Simulation summary

tetragonal WIr2Ni (P4/mmm, #123) was studied in DFT-PBEsol, where its bulk modulus equals 338 GPa.